Computed values

Crystal	Symmetry	System	Theory	Remark	Electron effective mass [m_e]
W<sub>3</sub>MoS<sub>5</sub>Se<sub>3</sub>	Pm, #6	at p = 6 GPa	GFN1-xTB (tight binding)	doubtful	0.71